According to PET-OMat-S (machine-learned potential), orthorhombic CGePbSn (Pmm2) has a bulk modulus B_0 of 51 GPa. At the EAM (force field) level, rhombohedral Au₃FeZr₂ (R3̄m) shows a bulk modulus B_0 of 171 GPa.